{"compound": "AsSeTb", "space_group": "Pnma", "system": "T = 600 K", "method": "r2SCAN", "median mean free path of heat-carrying phonons [nm]": 9.0, "median heat-carrier speed [km s⁻¹]": 2.1, "median lifetime of the phonons responsible for heat conduction [ps]": 4.5}
{"compound": "MnNa6Te4", "space_group": "P6_3mc", "system": "T = 300 K", "method": "r2SCAN+rVV10", "median mean free path of heat-carrying phonons [nm]": 15, "median heat-carrier speed [km s⁻¹]": 1.4, "median lifetime of the phonons responsible for heat conduction [ps]": 10}
{"compound": "γ-lithium iron dioxide", "system": "T = 300 K", "method": "r2SCAN+U", "median mean free path of heat-carrying phonons [nm]": 87, "median heat-carrier speed [km s⁻¹]": 4.7, "median lifetime of the phonons responsible for heat conduction [ps]": 21}
{"compound": "BiRuTe", "space_group": "P21/c", "system": "at 600 K", "method": "r2SCAN", "median mean free path of heat-carrying phonons [nm]": 58, "median heat-carrier speed [km s⁻¹]": 2.3, "median lifetime of the phonons responsible for heat conduction [ps]": 22}
{"compound": "molybdenite (moly disulfide)", "space_group": "P6_3/mmc", "system": "T = 300 K", "method": "r2SCAN+rVV10", "median mean free path of heat-carrying phonons [nm]": 160, "median heat-carrier speed [km s⁻¹]": 3.8, "median lifetime of the phonons responsible for heat conduction [ps]": 32}
{"compound": "CrMnO12P3Ti", "space_group": "R3c", "system": "T = 300 K", "method": "r2SCAN+U", "median mean free path of heat-carrying phonons [nm]": 34, "median heat-carrier speed [km s⁻¹]": 3.8, "median lifetime of the phonons responsible for heat conduction [ps]": 6.8}
{"compound": "MnSnO4", "space_group": "I-4m2", "system": "at 300 K", "method": "r2SCAN+U", "median mean free path of heat-carrying phonons [nm]": 38, "median heat-carrier speed [km s⁻¹]": 3.3, "median lifetime of the phonons responsible for heat conduction [ps]": 9.7}
{"compound": "AgMnIn4S8", "space_group": "R3m", "system": "at 600 K", "method": "r2SCAN", "median mean free path of heat-carrying phonons [nm]": 27, "median heat-carrier speed [km s⁻¹]": 2.3, "median lifetime of the phonons responsible for heat conduction [ps]": 9.5}